First-principles data

We ran DD-PBE0 on fluorine interstitial (F_i) in amorphous In$_2$O$_3$ (at a site where it rests at charge -1 as a fluoride ion, with F bonded to In at 2.13 Å, In at 2.24 Å, In at 2.63 Å, Fermi level at the conduction band minimum, against ½F2) (remark: a learned potential made the glass; not checked against measurements; one site in one model) and found that its energy of formation for charge state -1 is -3.51 eV.
When gaseous ZrCp(NH2)⁺ (cation of: amido(cyclopentadienyl)zirconium) is calculated with ωB97M-V//ωB97X-D3(BJ), the lowest-energy spin multiplicity is 2.
When Ge substituting for N in α-GaN (charge 0, spin 1/2, about C1 symmetry, nucleus: Ga with 4 N at 1.93 to 1.95 Å, 5.0 Å from the atom with the most spin) is calculated with DD-PBE0 on HSE06 geometries, the ⁶⁹Ga quadrupolar coupling constant C$_Q$ is -6.96 MHz and the Voronoi spin population of the atom is 0.007 electrons.
When the F-terminated α-cristobalite SiO$_2$(101) surface (4.9 F/nm²) after replacement of 0.6 O atoms per nm² with 2 F each (1.63 nm² cell) is calculated with RPBE//r2SCAN+rVV10, the modification-induced vacuum level shift, measured against the potential deep inside the slab is 0.04 eV.
We ran r2SCAN+rVV10 on a single Ru adatom on 1.5% biaxially tensile-strained Ti(0001) (remark: this method missed its lab check on metal adatoms) and found that its adatom adsorption energy, E$_{ads}$ = E(slab+atom) − E(slab) − E(atom) is -6.401 eV.
We ran DFT-LDA on antipolar Pbca ZrO$_2$ co-doped with 6.25% Gd and 3.12% Ge on the cation sublattice and charge-compensated by 1.56% vacancies on the O sublattice (stress-free, one quasi-random Zr29Gd2GeO63 cell) (remark: not checked against measurements) and found that its smallest of the three pseudocubic lattice parameters is 5.013 Å, its intermediate-length cell edge in the pseudocubic setting is 5.034 Å and its max(a$_{pc}$, b$_{pc}$, c$_{pc}$) is 5.217 Å.
We ran CCSD(T)//ωB97X-D3(BJ) on the process BO$_2$(g) + e⁻ → BO(g) + O⁺(g) + 2e⁻ (remark: not checked against measurements) and found that its thermochemical onset at 0 K is 18.93 eV.
We ran r2SCAN+rVV10 on a parallel bilayer of HfS2 with its upper layer shifted 1/6 of the cell's long diagonal from AbC CaB stacking (sites lettered from the bottom, anions in capitals, AbC AbC is at 1/3) (remark: not checked against measurements) and found that its relative energy with respect to AbC AbC stacking is 46.39 meV per unit cell and its distance from the top atomic plane of the lower layer to the bottom atomic plane of the upper layer is 3.356 Å.
When a pair of neutral Co and Tl atoms in vacuum (lowest electronic state found, head-on collision, by centre-of-mass energy) is calculated with scalar-relativistic MP2 (remark: not checked against measurements; lacks spin-orbit coupling, which matters here; far from CCSD(T), as second order isn't enough), the internuclear separation at closest approach for E = 1 eV is 1.922 Å, the internuclear separation at closest approach for E = 3 eV is 1.817 Å and the internuclear separation at closest approach for E = 10 eV is 1.628 Å.
We ran r2SCAN+rVV10 on the reaction Hf(acac)2* + 2 F* → Hf vacancy + HfF2(acac)2(g) at a top Hf atom (originally bonded to 5 F and 1 O) on a-HfO$_2$ with 6.7 F/nm² (1.19 nm² cell) (remark: not checked against measurements; a state may be metastable; crowded by its periodic images; one patch of a glass that a learned potential made; the surface is metastable, as it has a lower form) and found that its etch product desorption energy is 4.30 eV.
We ran HISS + transition-state theory with a kT/h prefactor on an O vacancy near the interface of SiO$_2$ on the (0001) and (000-1) faces of 4H-SiC (5.2 Å into the amorphous SiO2 from interface 1, the Si face, (0001), of 4H-SiC against SiO2, total charge 0, reaction: Si-Si + H2 → Si-H + H-Si) (remark: one path at one site in one model; not checked against measurements) and found that its log10 of the ZPE-corrected forward rate constant in s⁻¹ at 125 °C is -14.0, its log10 of the ZPE-corrected forward rate constant in s⁻¹ at 400 °C is -2.8, its log10(k$_{rev}$/s⁻¹) with zero-point energy correction at 125 °C is -32.6 and its log10(k$_{rev}$/s⁻¹) with zero-point energy correction at 400 °C is -13.8.
When K at an interstitial site in alpha-Ga$_2$O$_3$ in R$\bar{3}$c (in the growth that favours it most, with chemical potentials relative to the elements of -1.53 eV for K) is calculated with r2SCAN with HSE06 band edges + a hydrogenic model with r2SCAN's band mass (remark: a lower state may be missing; not checked against measurements), the formation energy at the VBM for charge state 0 is 8.84 eV.
When interstitial H in zinc-blende GaP in F-43m (charge -1, no free-carrier scattering, 1e20 defects/cm³) is calculated with HSE06 (partly with r2SCAN force constants) + T-matrix and Boltzmann transport (remark: the same calculation in r2SCAN missed its lab check on dopants that give free carriers; the defect's scattering is probably a little low), the average phonon-defect scattering rate at 0.5 THz is 0.014 ns⁻¹, the average phonon-defect scattering rate at 1 THz is 0.30 ns⁻¹, the average phonon-defect scattering rate at 1.5 THz is 4.4 ns⁻¹, the average phonon-defect scattering rate at 2 THz is 190 ns⁻¹ and the average phonon-defect scattering rate at 3 THz is 55 ns⁻¹.
When a single Ir adatom at a B-type step on Ir(111) with 50% Ge in the edge row, at every other site is calculated with transition-state theory on r2SCAN+rVV10 (remark: this method missed its lab check on barriers; the adatom is metastable, as it's lower once it enters or rearranges the surface; the program warned about an electronic state; the added element's arrangement is assumed; the prefactor is assumed, and may be tenfold off), the interlayer mass-transport rate per path, exchange mechanism, downward, at 25 °C is 2.9e+10 s⁻¹ and the interlayer mass-transport rate per path, exchange mechanism, downward, at 100 °C is 7.1e+10 s⁻¹.
We ran r2SCAN-D4//ωB97X-D3(BJ) on gaseous FeH2(CO) (name: carbonyldihydridoiron) (remark: a ground state's spin is unsure) and found that its electronic energy of the triplet state with respect to the quintet state is -0.25 eV.
We ran CCSD(T)//PBE0-D3(BJ) on the gas-phase reaction RuCpEt(CO)2 → RuCp(CO)2 + Et (remark: not checked against measurements) and found that its bond dissociation energy at 298 K (as an enthalpy) is 232.9 kJ mol⁻¹.
We ran DD-RSH-CAM on P at an interstitial site in alpha-Si$_3$N$_4$ (remark: a lower state may be missing; this method missed its lab check on levels) and found that its FWHM at 300 K of the luminescence from hole capture by a centre of charge -1 is 0.73 eV.
When Sn_In at the (111) intrinsic stacking fault in InP in F$\bar{4}$3m (charge +1) is calculated with HSE06 on r2SCAN geometries (VASP) (remark: not checked against measurements; uncertain by about 0.005 eV from the potential step across the fault), the dopant segregation energy at the site closest to the fault plane, taken from the side of the polar fault with the lower dopant energy, negative values meaning segregation is favored is 0.017 eV and the minimum segregation energy over sites near the planar fault, for the side of the polar fault on which the defect has the lower energy, negative if bound to the fault is -0.003 eV.
When the step along [010] on the Al-ended (100) surface of NiAl in Pm-3m (unreconstructed, one layer high, from the vicinal (501) surface with terraces 14.3 Å wide, second lowest-energy edge termination in PBEsol at midway chemical potentials, whose least coordinated atom is Al with 6 neighbours, with 0.5 more Al atoms per period than the crystal and its terraces would have) is calculated with DFT (PBEsol) (remark: may include a rearrangement that the flat terrace's cell can't make), the decrease in step formation energy per step period upon structural relaxation is 169 meV.
When N on O's site in amorphous In-Ga oxide (In:Ga = 3:1) (at an O site originally bonded to Ga at 1.82 Å, In at 2.23 Å, In at 2.24 Å) is calculated with r2SCAN meta-GGA (remark: a learned potential made the glass; not checked against measurements, and a related check on crystals missed; the RPA puts such levels lower in energy; one site in one model), the trap depth E$_c$ − E$_t$ (+/-) is 0.38 eV.
We ran transition-state theory on CCSD(T)//PBE0-D3(BJ) on the gas-phase reaction Ge2H6 + H2O → GeH2(GeH3)(OH) + H2 (remark: not checked against measurements; the barrier from the reactants' complex may be much higher) and found that its base-10 logarithm of the per-molecule reaction rate in s⁻¹ at 200 °C and p(co-reactant) = 100 Pa is -19.8, its base-10 logarithm of the per-molecule reaction rate in s⁻¹ at 300 °C and p(co-reactant) = 100 Pa is -15.7 and its base-10 logarithm of the per-molecule reaction rate in s⁻¹ at 400 °C and p(co-reactant) = 100 Pa is -12.8.
When gaseous PFCl (name: chlorofluorophosphorus) is calculated with ωB97M-V//ωB97X-D3(BJ) (remark: not checked against measurements), the IP_vert is 8.80 eV, the adiabatic ionization potential is 8.58 eV, the vertical electron affinity (VEA) is 0.95 eV, the electron affinity (adiabatic) is 1.22 eV and the vertical electron detachment energy of the anion is 1.44 eV.
We ran harmonic transition-state theory on rev-vdW-DF2 on the surface reaction N$_2$H$_4$(ads) + Cl(ads) → NH$_2$NH(ads) + HCl(ads) on Mo(110) bearing 5.3 preadsorbed Cl per nm² (1.12 nm² cell) (remark: this method missed its lab check on clean surfaces' barriers; an adsorbed state may be short-lived; the layer rearranges into a higher form than its reference, and a lower one may exist) and found that its 300 °C reverse rate constant per site at unit coverages, log10(k/s⁻¹) is 9.9.
We ran PBEsol on rescaled r2SCAN geometries on vacancy-trapped nitrogen in Cu in Fm$\bar{3}$m (N next to 5 Cu, including the vacancy's formation, N taken from N2 gas) (remark: not checked against measurements) and found that its E$_{sol}$ (no ZPE) is 2.74 eV and its dissolution energy with r2SCAN zero-point correction is 2.75 eV.